Calculated properties

Ni2CuIn (I4/mmm, tetragonal) by RPA@r2SCAN -> heat of formation -0.10 eV atom⁻¹
NaRhBr6 (R-3, rhombohedral) by DFT-r2SCAN -> electronic DOS in a window of about ±0.2 eV centered on the Fermi energy 0.927 states/eV per atom
ScPdP (P-62m, hexagonal) by PET-OMat-S (machine-learned potential) -> bulk modulus 131 GPa
MgSiS3 (R-3, rhombohedral) by r2SCAN+D3(BJ)-ATM -> calculated band gap Eg 1.96 eV
Hf5C2Ge2Sn (R3m, rhombohedral) by PET-MAD-S 1.6 (machine-learned potential) -> heat of formation -0.08 eV atom⁻¹
Li3AsSe4 (P-43m, cubic) by SevenNet-0 (machine-learned potential) -> V/N 24.6 A^3/atom
In3Al2P2Sb3 (R3m, rhombohedral), in the unit cell of In3Al2As2Sb3 by DFT-r2SCAN -> calculated band gap Eg 0.00 eV
LiNbOsSn (F-43m, cubic) by SevenNet-l3i5+D3(BJ) (machine-learned potential) -> heat of formation -0.32 eV atom⁻¹
Cd6S5Te (Cm, monoclinic) by DFT-r2SCAN -> directional harmonic mean hole mass ⟨1/mh*⟩⁻¹ 0.345 m_e
VPtSSe3 (Pm) by r2SCAN+D3(BJ) -> theoretical density 7.041 g/cm^3, mean nearest-neighbour distance 2.396 Å, cell parameter a 5.787 Å, cell length b 3.572 Å, length of lattice vector c 5.876 Å, cell angle beta (conventional cell) 90.25 deg
Al7P3As4 (R3m, rhombohedral) by HISS -> calculated smallest valence-to-conduction band gap at the same k-point 3.271 eV
TaWSe2Te2 (P3m1, trigonal) by DFT (LDA) (remark: doubtful: it includes the strain energy of another functional's geometry) -> heat of formation -0.44 eV atom⁻¹